First-principles data

* monoclinic hafnium oxide, K hopping between interstitial positions, path: the lowest for long-range travel along one line, charge +1: HSE06 (remark: not checked against measurements) diffusion barrier 2.24 eV
* bare TiN(100) surface, F atom (bonded to C) of intact adsorbed CF3COOH, coverage 0.86 per nm²: RPBE ΔSCF on r²SCAN+rVV10 geometries (remark: its lab check passed, but had no case like this; at best metastable, as a reacted form is lower; the hole is probably overscreened in this small cell) binding energy of the F 1s photoemission line (zero at the Fermi level, calibrated using one measured line) 689.38 eV
* MoI3 adsorbed on Mo(321): RPBE//rev-vdW-DF2 (remark: the same calculation in rev-vdW-DF2 missed its lab check on binding energies; a bond is so stretched that an adsorbate may be little more than its pieces; some starts fell apart, so it may be short-lived) G_ads (harmonic), 10 Pa, 200 °C -4.82 eV, G_ads (harmonic), 10 Pa, 300 °C -4.53 eV, G_ads (harmonic), 10 Pa, 400 °C -4.24 eV
* indium arsenide (InAs) (space group No. 216), substitutional O on the As site at the (111) intrinsic stacking fault, charge +1: PBEsol on rescaled r²SCAN geometries (VASP) (remark: not checked against measurements; uncertain by about 0.005 eV from the potential step across the fault) dopant segregation energy at the site closest to the fault plane, taken from the side of the polar fault with the lower dopant energy, negative values meaning segregation is favored -0.005 eV, dopant segregation energy at the most favorable site near the fault, taken from the side of the polar fault with the lower dopant energy, negative values meaning segregation is favored -0.018 eV
* gallium arsenide (GaAs) (space group No. 216), intrinsic SF on (111), repeated every 46 Å: r²SCAN (remark: not checked against measurements; a shift away from the gap comes only from the repetition) computed bandgap narrowing 0.012 eV, valence band edge shift with respect to the perfect crystal 0.023 eV, conduction band offset relative to the perfect crystal (positive upward) 0.011 eV
* splitting of the B(OH)2-OSi(OH)3 cluster (borosilicate glass model) at its B-O linkage by F⁻ in aqueous medium, 3 further explicit waters, etchant at 1 mol/L, associative path: r²SCAN-D4/SMD//B3LYP-D4 (remark: this method missed its lab check) effective activation Gibbs energy at 25 °C (maximum rise above the lowest preceding minimum, reactants included) 58.5 kJ/mol, log10 of the pseudo-first-order Eyring rate constant per bond in s⁻¹ at 25 °C and 1 mol/L etchant 2.6
* outdiffusion of atomic oxygen at the aluminum/iridium-terminated IrAl(110) surface, the most weakly bound atom of an adsorbed layer of 9.8 O atoms/nm² (5 per cell), with the others left on the surface, from its most stable site up to 2.15 Å deep to that on the surface: r²SCAN+rVV10 + harmonic transition-state theory on rescaled rev-vdW-DF2 geometries and vibrations (remark: not checked against measurements; the saddle leads to a state with another adatom moved) log₁₀ k (T = 200 °C, k in s⁻¹) 9.3, log₁₀ k (T = 300 °C, k in s⁻¹) 9.9, log₁₀ k (T = 400 °C, k in s⁻¹) 10.4
* SiH2Cl2 adsorbate on a Si/Ti-terminated (131) slab of C54-type TiSi2 (bulk axes a < b < c): detailed balance with unit sticking on optB88-vdW//rev-vdW-DF2 (remark: the same calculation in rev-vdW-DF2 missed its lab check on binding energies; some starts fell apart, so it may be short-lived) log10 k_des(200 °C) in s⁻¹ -0.2, log10 k_des(300 °C) in s⁻¹ 2.7, log10 k_des(400 °C) in s⁻¹ 4.7
* reaction SiH4* → SiH3* + H* on Ni/Si-terminated NiSi(111) precovered with 1.9 acac per nm², 1.54 nm² cell, acac: acetylacetonate: rev-vdW-DF2 (remark: this method missed its lab check on clean surfaces' barriers; the clean surface's cell may differ in width; the clean surface's value is doubtful) transition-state destabilisation relative to the clean surface, both energies referenced to the gas (positive = less stable) -0.01 eV
* low-density amorphous structure of InGaZnO4 at 5.24 grams per cubic centimetre, O atom (bonded to 1 In, 1 Ga and 1 Zn; 2.84 Å from the defect) at interstitial H (charge -1; as a hydroxyl; nearest metals Zn at 2.5 Å, In at 2.5 Å, In at 2.6 Å, Zn at 2.6 Å and In at 3.6 Å): HSE06 on r²SCAN geometries (remark: such values missed their lab check; a learned potential made the glass; metals trap two of the electrons, and in HSE06 such forms are almost never as stable as charge +1; includes a lasting rearrangement of the glass) C_Q (e²qQ/h) of ¹⁷O 4.94 MHz
* a-HfO2-coated a-SiO2, O atom (bonded to 3 Hf at 2.02 to 2.40 Å; 3.8 Å from the defect's centre; 4.3 Å into the amorphous HfO2 from the interface) at a regular Hf atom (as a self-trapping site) (charge -1; spin moment 1 μB; 2.0 Å into the amorphous HfO2 from the interface) in a stack: r²SCAN ΔSCF on HSE06 geometries (remark: atoms' shifts narrowly missed their lab check; one small model of the interface; the mean of any spin-split line; includes a wider rearrangement of the stack) E_B(O 1s, with defect) − E_B(O 1s, same atom without defect) -0.22 eV
* near-interface V_Si in a SiO2/Si0.75Ge0.25(001) stack (Si0.75Ge0.25 strained to Si), 3.3 Å into the Si0.75Ge0.25 from interface 2, at a site bonded to 1 Ge + 3 Si: TASK (remark: one site in one model; shallow levels aren't counted; the defect moves or rebonds away from this site) charge state stable throughout the band gap of Si0.75Ge0.25 -1 e
* interstitial H in amorphous In-Ga oxide (In:Ga = 1:5), 180-atom sample no. 3: r²SCAN (remark: a learned potential made the glass; not checked against measurements) mean relative energy of all O-site configurations vs. the lowest-energy structure found, charge +1 1.28 eV, energy standard deviation across all O sites, charge +1 0.42 eV
* crystalline GaF3 (space group R-3c), etch reaction GaF3(s) + 3 Hhfac(g) → Ga(hfac)3(g) + 3 HF(g): rev-vdW-DF2//r²SCAN+rVV10 (remark: only r2SCAN+rVV10 has a lab check's verdict) overall energy of reaction per atom etched 1.02 eV
* amorphous In-Ga-Zn oxide (In:Ga:Zn = 2:3:1), O atom (bonded to 3 In; 3.28 Å from the defect) at an O vacancy holding one H (charge +1; as H on metal; the missing O was bonded to 1 In and 2 Ga; nearest metals Ga at 1.7 Å, In at 2.0 Å, Ga at 2.8 Å, Ga at 2.9 Å and Ga at 3.3 Å): r²SCAN (remark: such values missed their lab check; a learned potential made the glass) C_Q (e²qQ/h) of ¹⁷O 3.01 MHz, η_Q 0.50
* a free-standing (100) film of 8 cation layers cut from non-polar orthorhombic (Pbcn) ZrO2, indexed on a 5.0 × 5.6 × 5.2 Å cell, bare: HSE06 on r²SCAN+rVV10 geometries (remark: not checked against measurements) E_rel of the parent crystal (reference: bulk monoclinic P21/c) 112.1 meV per cation
* YCu2Si2 (space group I4/mmm), r2SCAN structure: LAK + Boltzmann transport with a constant mean free path (remark: the same calculation in r2SCAN missed its lab check) 1/(e·abs(mean R_H)) at 295 K 1.82 ×10²² cm⁻³, Hall mobility μ_H at 295 K per nanometer of mean free path 2.08 cm² V⁻¹ s⁻¹
* an isolated pair of neutral K and Tc atoms, lowest electronic state found, classical scattering by the repulsive part of the potential, K striking Tc at rest, by laboratory energy: scalar-relativistic r²SCAN (remark: not checked against measurements) nuclear stopping cross section per target atom at a projectile energy of 140 eV 225 eV Å², nuclear stopping cross section per target atom at a projectile energy of 420 eV 415 eV Å², nuclear stopping cross section per target atom at a projectile energy of 1399 eV 736 eV Å², nuclear stopping cross section per target atom at a projectile energy of 4198 eV 1080 eV Å²
* rutile TiO2 with 2 Y for Ti and 1 O vacancy in 8 formula units, lowest arrangement found, (110) film at -2% biaxial strain, space group Cm, the ideal rutile cell's axes a ≤ b, single domain at 0 K and fixed strain: PBEsol (remark: the same calculation in r2SCAN+rVV10 missed its lab check; for one orientation of the dopants; the cell is polar, so this may be a frozen ferroelectric's response; its symmetry isn't settled; undoped rutile TiO2 comes out much too soft) minimum principal static relative permittivity 15.5, second-largest principal static dielectric constant 38.1, lower bound on the highest principal static permittivity 42
* Mo monomer on Cu(100) with a quarter of the first-layer atoms replaced by Si: PBEsol (remark: the same calculation in r2SCAN+rVV10 missed its lab check on metal adatoms; the adatom is metastable, as it's lower once it enters or rearranges the surface; functionals disagree on its spin; the added element's arrangement is assumed) E_ad, free-atom reference (negative for exothermic adsorption) -3.426 eV
* amorphous oxide with a metal composition of In:Ga:Zn = 1:3:6, O atom (bonded to 1 Ga and 3 Zn; 3.00 Å from the defect) at interstitial H (charge -1; as H on metal; nearest metals Zn at 1.6 Å, Zn at 1.7 Å, Zn at 2.7 Å, Zn at 3.0 Å and Zn at 3.0 Å): r²SCAN (remark: not checked against measurements; a learned potential made the glass; usually not the lowest form at this charge; without the cell's charged background, about 0.2 eV higher per unit of positive charge; with the core hole its sign may differ) initial-state oxygen 1s core-electron binding energy minus its mean value in the film without defects 0.35 eV, change in the atom's initial-state O 1s binding energy on introducing the defect 0.12 eV
* the first intermediate in the aqueous cleavage of the Si-N bond of Si(NH2)3-NH2 (a cluster model of silicon nitride) by water (helped by H2SO4), 3 further explicit waters, etchant at 1 mol/L, its parts already together, associative path; at this point: adduct: B3LYP-D4/C-PCM Si–N_LG distance (LG: leaving group) 1.976 Å, Si–O bond distance (new bond) 1.828 Å, ∠(new ligand–central atom–leaving group) 178 degrees
* amorphous oxide with a metal composition of In:Ga:Zn = 1:3:2, O atom (of a hydroxyl; neighbours Zn at 2.04 Å (which has 4 O), In at 2.13 Å (5 O), Zn at 2.36 Å (5 O); H at 0.971 Å; 0.97 Å from the defect) at interstitial H (charge +1; as a hydroxyl; nearest metals Zn at 2.4 Å, Zn at 2.5 Å, In at 2.6 Å, Zn at 2.7 Å and Zn at 3.0 Å): r²SCAN (remark: not checked against measurements; a learned potential made the glass; without the cell's charged background, about 0.2 eV higher per unit of positive charge; with the core hole its sign may differ) initial-state oxygen 1s core-electron binding energy minus its mean value in the film without defects 0.81 eV, change in the atom's initial-state O 1s binding energy on introducing the defect 1.07 eV
* non-crystalline Ga-Zn oxide of metal composition Ga:Zn = 2:1, O vacancy holding one H (charge 0; as H on metal; the missing O was bonded to 2 Ga and 1 Zn; nearest metals Ga at 1.9 Å, Ga at 2.0 Å, Zn at 2.1 Å, Ga at 2.6 Å and Zn at 3.1 Å): HSE06 on r²SCAN geometries (remark: not checked against measurements; a learned potential made the glass; this form is never the stable one in HSE06) overall ESR hyperfine broadening from In, Ga and H nuclei (standard deviation σ) 90.9 mT, rms width of the whole ESR spectrum from In, Ga and H hyperfine coupling with the dominant nucleus omitted 5.0 mT, participation ratio (PR) of the spin density as a fraction of a roughly 170-atom cell 0.031
* excess chlorine atom in a-Ti35Si22N43, in one cell, at the highest saddle of the easiest endless path, with nearby atoms Ti 2.37, Ti 2.38, N 2.42, N 2.42, Ti 2.44, N 2.49, Ti 2.55 Å away, without zero-point energy: r²SCAN (remark: not checked against measurements; for H in metallic glasses such barriers are mostly above the measured ones; a learned potential made the glass) E_a,perm (per atom, vs. Cl2 gas) 2.96 eV
* gaseous AlH(vinyl)⁻, singlet, anion of: hydrido(vinyl)aluminium: ωB97X-D3(BJ) Hirshfeld atomic charge of Al -0.27 e, partial charge (Hirshfeld) of the lone H on central Al -0.27 e, q_Hirshfeld(vinyl) -0.46 e
* gas-phase reaction Al(EtCp)(CH3)2 → Al(cyclo[C(CH2CH2)CHCHCHCH])(CH3) + CH4: transition-state theory on PBE0-D3(BJ) with Lindemann falloff (remark: the same calculation in ωB97M-V missed its lab check on main-group rates) log10 k (s⁻¹) at 300 °C in 100 Pa N2 -5.5
* the gas-phase reaction Se(SiMe3)2 + NH3 → Se(SiMe3)(NH2) + SiHMe3: transition-state theory on ωB97M-V//PBE0-D3(BJ) (remark: not checked against measurements; a lower saddle may have been missed; the barrier from the reactants' complex may be much higher) log10(k′/s⁻¹), with k′ the pseudo-first-order rate constant at 100 Pa co-reactant and 200 °C -40.8, log10(k′/s⁻¹), with k′ the pseudo-first-order rate constant at 100 Pa co-reactant and 300 °C -33.1, log10(k′/s⁻¹), with k′ the pseudo-first-order rate constant at 100 Pa co-reactant and 400 °C -27.7
* HfO2/SiO2/Si0.75Ge0.25(001) (channel strained to Si), Si atom (bonded to 1 H at 1.50 Å, 2 O at 1.63 to 1.64 Å and 1 Ge at 2.43 Å; bonded to the added H; 0.4 Å into the amorphous SiO2 from the Si0.75Ge0.25/SiO2 interface at the channel's upper face) at interstitial H (charge -1; 1.4 Å into the amorphous SiO2 from the Si0.75Ge0.25/SiO2 interface at the channel's upper face) in a stack: HSE06 (remark: one small model of the interface; the alloy is an ordered stand-in) ground-state intrinsic atomic orbital charge q_IAO of Si 1.14 e
* (111)-oriented palladium with a clean surface, etch step CHF3(g) → CHF2 (on 1 Pd) + F (on 3 Pd) (CHF3 breaking its C-F bond), 1.05 nm² cell: r²SCAN+rVV10 (remark: r2SCAN+rVV10's magnetism here may be an artefact) interatomic F-C distance in the activated complex (bond cleaved by the reaction) 1.86 Å, lower bound on the barrier's imaginary frequency along the reaction coordinate at the transition state 574 cm⁻¹
* (Zn, O)-codoped rock-salt Al0.75Sc0.25N with 4.17% of the cations replaced by Zn and 4.17% of the anions by O, stress-free, one quasi-random Al34Sc12Zn2N46O2 cell: r²SCAN+rVV10 average Bader charge of Al 2.53 e, average Bader charge of Sc 1.90 e, average Bader charge of Zn 1.19 e, average Bader charge of N -2.34 e, average Bader charge of O -1.65 e
* a-Ta2O5 with an OH site density of 4.7 sites/nm², HfCl4 adsorbed on a full inhibitor layer of trimethoxy(propyl)silane (bound by Si(nPr)(OMe)3 + H* → SiC5H13O2* + CH4O; 1.6 per nm²), less one molecule per cell,, 1.27 nm² cell: optB88-vdW//r²SCAN+rVV10 (remark: not checked against measurements; one patch of a glass that a learned potential made; the slab has a lower form) adsorption energy of the intact molecule, negative when bound -1.75 eV